First-principles data

Compound	Space group	Theory	E_surf [J/m2]
MoGaF6(10-14) surface	R-3	r²SCAN+U	1.03